With rev-vdW-DF2, we obtain for the reaction Ti(CH3)Cl3* → Ti(CH3)Cl2* + Cl* on Si-terminated C54-TiSi2(111) precovered with 17.6 H per nm² (1.36 nm² cell) (remark: the layer has a lower arrangement that the search missed; the barrier may be far too high, as the path may not begin at the reactant's lowest pose; the saddle has no imaginary mode on a rigid slab; the surface itself rearranges; the search may have missed a lower arrangement of the layer; may include a further rebuilding of the surface) a d_TS(Ti-Cl), breaking bond of 2.63 Å, a total net Bader charge of the adsorbed species in the TS geometry of -0.23 e and a zero-point energy correction to the forward activation energy of -0.05 eV.